Simulation summary

Rb4SbAsSn2H2 in Pm, #6 was studied in HSE06, where its density equals 3.818 g/cm³, its mean distance to the nearest neighbour equals 2.458 Å, its lattice constant a equals 7.109 Å, its lattice constant b equals 4.319 Å, its lattice constant c equals 11.29 Å and its β of the conventional cell equals 102.4 °.

Within r²SCAN, the (11-20) surface of NiAuIn2 in P-3m1 (6.2 Å film) is found to have a calculated band gap of 0.00 eV.

Hf substituting for V (next to 2 Ti, 3 V and 9 W) in Ti2V5W5 in P3m1 (1 in 15) was studied in HSE06, where its density of states within about 0.4 eV of the Fermi level equals 0.867 states/eV per atom.

NbMo4CuAl2 in Pm, #6 was studied in PET-OMAD-S (machine-learned potential), where its volume equals 15.0 Å³/atom.